First-principles data

DFT-r2SCAN predicts that the point defect Y_{Am} in a sheet of americium oxybromide (AmOBr) (12.5% Y) has a total spin magnetic moment of the cell of 42 Bohr magnetons and a largest local magnetic moment (spin contribution) of 6.023 Bohr magnetons.

DFT-PBEsol predicts that a neutral Se vacancy in a sheet of ScSeCl (36-atom cell) (remark: doubtful: the moment doesn't fit the electron count, so bands are partly filled on this k-mesh) has a total spin magnetic moment of the cell of 0.513 Bohr magnetons and a largest local magnetic moment (spin contribution) of 0.051 Bohr magnetons.

HSEsol predicts that a neutral O vacancy (site 4 of 8) in BiMn7O12 (Cm) (40-atom cell) has a total spin magnetic moment of the cell of 57.96 Bohr magnetons and a largest local magnetic moment (spin contribution) of 4.144 Bohr magnetons.

DFT-PBEsol gives Br substituting for Po in Sr2MgPoO6 (C2/m) (1 in 4) a total spin magnetic moment of the cell of 0.926 Bohr magnetons and a largest local magnetic moment (spin contribution) of 0.113 Bohr magnetons.

LAK gives the neutral point defect V_{Al} (6-fold site) in monoclinic Al₃InMg₂O₈ (C2/m, no. 12) (28-atom cell) a total spin magnetic moment of the cell of 3 Bohr magnetons and a largest local magnetic moment (spin contribution) of 0.604 Bohr magnetons.

DFT-PBEsol gives the point defect Mn_{Co} (site 3 of 3) in orthorhombic Al₆CuCo₅ (Cmmm, no. 65) (20% Mn) (remark: doubtful) a total spin magnetic moment of the cell of 0.310 Bohr magnetons.

DFT (LDA) predicts that the point defect S_{Cl} (site 2 of 2) in triclinic HgTi₂Cl₄ (P-1, no. 2) (1 in 16) (remark: doubtful: a missing or small moment may come from starting with too little spin, or none) has a total spin magnetic moment of the cell of 0.000 Bohr magnetons and a largest local magnetic moment (spin contribution) of 0.000 Bohr magnetons.

DFT (LDA) gives a neutral H vacancy in a sheet of LiH2N (48-atom cell) a total spin magnetic moment of the cell of 1 Bohr magnetons.

DFT-r2SCAN gives Zr substituting for V in NaAgV2O4F4 (P2/c) (1 in 8) a total spin magnetic moment of the cell of 1 Bohr magnetons and a largest local magnetic moment (spin contribution) of 0.263 Bohr magnetons.

DFT-PBEsol predicts that the point defect P_{Te} in rhombohedral La₂TeH₄ (R-3m, no. 166) (14.3% P) (remark: doubtful) has a total spin magnetic moment of the cell of 0.423 Bohr magnetons and a largest local magnetic moment (spin contribution) of 0.193 Bohr magnetons.

DFT-r2SCAN gives the point defect Ga_{Hg} in trigonal HgCdMg₂Te₄ (P3m1, no. 156) (1 in 4) (remark: doubtful: the moment doesn't fit the electron count, so bands are partly filled on this k-mesh) a total spin magnetic moment of the cell of 0.556 Bohr magnetons and a largest local magnetic moment (spin contribution) of 0.120 Bohr magnetons.

DFT-PBEsol predicts that the point defect Cd_{Sc} in thortveitite-type scandium pyrogermanate (C2/m, no. 12) (1 in 6) has a total spin magnetic moment of the cell of 1 Bohr magnetons and a largest local magnetic moment (spin contribution) of 0.131 Bohr magnetons.

DFT-r2SCAN gives the point defect P_{S} in rhombohedral TlGdS₂ (R-3m, no. 166) (25% P) (remark: doubtful) a total spin magnetic moment of the cell of 14.05 Bohr magnetons and a largest local magnetic moment (spin contribution) of 7.017 Bohr magnetons.

BLYP predicts that a neutral As-on-In antisite (next to 3 As and 1 P) in In3P2As (P63mc) (36-atom cell) has a total spin magnetic moment of the cell of 0.000 Bohr magnetons and a largest local magnetic moment (spin contribution) of 0.000 Bohr magnetons.

DFT-HSE06 gives the point defect Co_{Pt} in orthorhombic PtIr₂ (Cmcm, no. 63) (1 in 12) (remark: doubtful) a total spin magnetic moment of the cell of 3.703 Bohr magnetons.

PBEsol+D3 gives the point defect As_{S} in rhombohedral LuLiS₂ (R-3m, no. 166) (1 in 14) a total spin magnetic moment of the cell of 0.938 Bohr magnetons and a largest local magnetic moment (spin contribution) of 0.479 Bohr magnetons.

DFT-r2SCAN gives the point defect Si_{O} (site 3 of 3) in monoclinic TiLa₂MgO₆ (P2₁/c, no. 14) (1 in 24) a total spin magnetic moment of the cell of 2 Bohr magnetons and a largest local magnetic moment (spin contribution) of 0.615 Bohr magnetons.

r2SCAN+D4 predicts that the neutral point defect V_{Cd} (site 4 of 5) in rhombohedral Zn₃Cd₅Se₂Te₆ (R3m, no. 160) (48-atom cell) (remark: doubtful: the moment doesn't fit the electron count, so bands are partly filled on this k-mesh) has a total spin magnetic moment of the cell of 0.766 Bohr magnetons and a largest local magnetic moment (spin contribution) of 0.102 Bohr magnetons.

r2SCAN-L predicts that the point defect Hf_{Bi} (site 1 of 3) in monoclinic InBi₃Se₆ (Cm, no. 8) (1 in 9) (remark: doubtful) has a total spin magnetic moment of the cell of 0.996 Bohr magnetons.

DFT-r2SCAN predicts that Pd substituting for Nb in ferroelectric LiNbO3 (R3c) (1 in 8) has a total spin magnetic moment of the cell of 1 Bohr magnetons and a largest local magnetic moment (spin contribution) of 0.254 Bohr magnetons.

DFT-r2SCAN predicts that the point defect Cl_{S} (site 3 of 3) in wurtzstannite CZTS (1 in 16) has a total spin magnetic moment of the cell of 1 Bohr magnetons and a largest local magnetic moment (spin contribution) of 0.165 Bohr magnetons.

r2SCAN+rVV10 predicts that Si substituting for Ge in La2NiGeO6 (C2/m) (1 in 4) (remark: not the ground state) has a total spin magnetic moment of the cell of 8 Bohr magnetons and a largest local magnetic moment (spin contribution) of 1.678 Bohr magnetons.

SCAN+rVV10 predicts that the neutral point defect V_{Br} in cubic PdFr₂Br₆ (Fm-3m, no. 225) (36-atom cell) has a total spin magnetic moment of the cell of 0.998 Bohr magnetons and a largest local magnetic moment (spin contribution) of 0.491 Bohr magnetons.

DFT-PBEsol gives La substituting for Zr in ZrW2O8 (Pmn21) (1 in 4) a total spin magnetic moment of the cell of 1 Bohr magnetons and a largest local magnetic moment (spin contribution) of 0.108 Bohr magnetons.

DFT-r2SCAN predicts that a neutral O vacancy (1-fold site) in SrHfV2O8 (P-3m1) (36-atom cell) (remark: doubtful) has a total spin magnetic moment of the cell of 2 Bohr magnetons and a largest local magnetic moment (spin contribution) of 1.287 Bohr magnetons.

DFT-r2SCAN gives the neutral point defect V_{B} (site 1 of 2) in monoclinic YBa₂B₂O₆Cl (P2₁/m, no. 11) (48-atom cell) a total spin magnetic moment of the cell of 1 Bohr magnetons and a largest local magnetic moment (spin contribution) of 0.334 Bohr magnetons.

DFT-r2SCAN gives the point defect Cr_{Ag} in orthorhombic AgNCO (Cmcm, no. 63) (25% Cr) (remark: doubtful: the moment doesn't fit the electron count, so bands are partly filled on this k-mesh) a total spin magnetic moment of the cell of 4.075 Bohr magnetons and a largest local magnetic moment (spin contribution) of 3.743 Bohr magnetons.

rev-vdW-DF2 predicts that the neutral point defect V_{Sb} (site 5 of 5) in trigonal Ga₄In₂PSb₅ (P3m1, no. 156) (48-atom cell) (remark: doubtful: the moment doesn't fit the electron count, so bands are partly filled on this k-mesh) has a total spin magnetic moment of the cell of 0.555 Bohr magnetons and a largest local magnetic moment (spin contribution) of 0.028 Bohr magnetons.

DFT (LDA) gives the point defect S_{Br} in hexagonal YHBrI (P6₃mc, no. 186) (1 in 8) (remark: doubtful: the moment doesn't fit the electron count, so bands are partly filled on this k-mesh) a total spin magnetic moment of the cell of 0.768 Bohr magnetons and a largest local magnetic moment (spin contribution) of 0.212 Bohr magnetons.

DFT-PBEsol gives the point defect N_{O} (site 2 of 4) in monazite lanthanum phosphate (1 in 16) a total spin magnetic moment of the cell of 1 Bohr magnetons and a largest local magnetic moment (spin contribution) of 0.498 Bohr magnetons.

DFT (LDA) gives the neutral point defect V_{Na} in trigonal sodium hexafluorozirconate (Na₂ZrF₆) (P-31m, no. 162) (27-atom cell) a total spin magnetic moment of the cell of 1 Bohr magnetons and a largest local magnetic moment (spin contribution) of 0.120 Bohr magnetons.

HLE17 predicts that the neutral point defect V_{At} (site 3 of 4) in monoclinic CdAt₃ (C2, no. 5) (32-atom cell) has a total spin magnetic moment of the cell of 1 Bohr magnetons and a largest local magnetic moment (spin contribution) of 0.118 Bohr magnetons.